According to HSE, a neutral Mg-on-Rh antisite in MgRh2PdB (space group P4/mmm) (30-atom cell) has a DOS within ~0.4 eV of E<sub>F</sub> of 0.426 states/eV per atom. At the GGA-PBEsol level, a neutral Nb-on-Fe antisite (NbFe) in NbFe<sub>2</sub> (space group Fd-3m, no. 227) (24-atom host supercell) shows a DOS within ~0.4 eV of E<sub>F</sub> of 1.325 states/eV per atom, a spin polarization near the Fermi level of -5.38 %, a total spin magnetic moment of the cell of 9.998 μB and a largest single-site spin moment (m<sub>max</sub>) of 0.938 μB.